DFT results

Within PBE, palladium monoselenide (PdSe) in P6₃/mmc, no. 194 (remark: doubtful: it includes the strain energy of another functional's geometry) is found to have an energy relative to the P42/m structure of 36.97 meV/atom.
PtSe in P6₃/mmc, no. 194 was studied in SCAN (remark: doubtful: it includes the strain energy of another functional's geometry), where its energy relative to the P42/m structure equals 349.5 meV/atom.